{"compound": "zinc-blende cadmium sulfide", "space_group": "F-43m", "system": "vanadium-on-Cd substitution", "method": "DD-RSH-CAM", "nearest-neighbour V–S distance, charge state +1 [angstrom]": 2.37, "off-centre displacement of the V atom at charge +1 [angstrom]": 0.02, "nearest-neighbour V–S distance, charge state 0 [angstrom]": 2.49, "off-centre displacement of the V atom at charge 0 [angstrom]": 0.09}